Computed values

| formula | symmetry | functional | remark | ΔEf [eV/atom] | measured |
|---|---|---|---|---|---|
| Cu₂BiSbS₂F₄ | Amm2 | rSCAN | doubtful: it includes the strain energy of another functional's geometry | -1.4 | - |
| Ag₂In₄BiSbTe₄ | C222 | LDA | doubtful: it includes the strain energy of another functional's geometry | -0.1 | - |
| InSbGeTe₄ | R3m | r²SCAN+rVV10 | - | -0.2 | - |
| Hf3Cu | P4/mmm | r²SCAN+rVV10 | - | -0.1 | - |
| HfSn₂S₂Te₄ | Cm | rev-vdW-DF2 | - | -0.5 | - |
| Ga₇N₃Sb₄ | R3 | r2SCAN | - | -0.1 | - |
| La5YNi4Au4 | P-1 | r2SCAN | - | -0.6 | - |
| rhombohedral BiI₃ | R-3 | SCAN+rVV10 | - | -0.7 | formation enthalpy = -151 kJ/mol (298 K) |
| KH2NiPO5 | Pmn21 | HSE06 | - | -1.8 | - |
| Ba₂Sr₂PBr₅ | Immm | optB88-vdW | doubtful: it includes the strain energy of another functional's geometry | -2.5 | - |
| HfZrO₄ | P4/nbm | MACE-MPA-0 (machine-learned potential) | - | -3.6 | - |
| Sc₄BiTe₂S | Pmmm | PBEsol | - | -1.2 | - |
| LiLuTe₂ | P-3m1 | r²SCAN+D3(BJ)-ATM | - | -1.5 | - |
| Ba₂In₂O₅ | C2/m | PBEsol | - | -2.1 | - |
| UAsTe | P4/nmm | r2SCAN | - | -1.0 | - |
| MgIrRhAl | F-43m | r2SCAN | - | -0.8 | - |
| Cd₄Pt₄Si₃Ge | Pm | OFR2 | doubtful: it includes the strain energy of another functional's geometry | -0.4 | - |
| MgCdSSe | Pmc2₁ | r2SCAN | - | -1.2 | - |
| CoCr₂Te₄ | C2/m | MACE-MPA-0 (machine-learned potential) | - | -0.2 | - |
| MnRh₂Pd₆ | C2/m | r2SCAN | not the ground state | -0.1 | - |
| NbSn2Te4Se2 | C2/m | MACE-MPA-0 (machine-learned potential) | doubtful: it includes the strain energy of another functional's geometry | -0.3 | - |
| Ba₄AsBr₅ | Immm | MACE-MPA-0+D3(BJ) (machine-learned potential) | - | -2.2 | - |
| V8Pt | I4/mmm | PET-OMat-S (machine-learned potential) | - | -0.2 | - |
| VGa₂ | Fddd | MACE-MPA-0 (machine-learned potential) | - | -0.1 | - |